We ran HSE06 hybrid DFT on Mn in an interstitial position in c-elemental silicon (charge 0, spin 3/2, about C3v symmetry, nucleus: Si with 4 Si at 2.36 to 2.42 Å and 1 Mn at 2.70 Å, 2.7 Å from the atom with the most spin, mean of 3 alike) (remark: the isotropic part lacks core polarization) and found that its smallest-magnitude principal value of the ²⁹Si hyperfine tensor is -2.88 MHz, its intermediate-magnitude principal value of the ²⁹Si hyperfine tensor is -3.01 MHz and its largest-magnitude principal value of the ²⁹Si hyperfine tensor is -7.53 MHz.